DFT results

1. unsupported (010) nanosheet comprising 2 cationic layers of orthorhombic Pca21-ZrO2, polar axis ∥ c, double-sided H2O adsorption at 2 per 27 Å² per face: r²SCAN on r²SCAN+rVV10 geometries (remark: not checked against measurements) energy measured from the monoclinic (P21/c) bulk and a reservoir of free H2O at 0 K -78.1 meV per cation
2. a free-standing (010) film of 6 cation layers cut from polar orthorhombic (Pca21) Hf0.5Zr0.5O2, polar axis c, Hf and Zr in alternate planes, with 2 H2O taken up on each face per 27 Å² cell: HSE06 on r²SCAN+rVV10 geometries (remark: not checked against measurements) energy measured from the monoclinic (P21/c) bulk and a reservoir of free H2O at 0 K 48.8 meV per cation
3. freestanding HfO2 membrane with (101) faces and 8 cation layers, derived from the monoclinic P21/c polymorph, 3 H2O(ads) per side per cell, cell area 41 Å²: PBEsol on r²SCAN+rVV10 geometries (remark: not checked against measurements) energy measured from the monoclinic (P21/c) bulk and a reservoir of free H2O at 0 K -13.5 meV per cation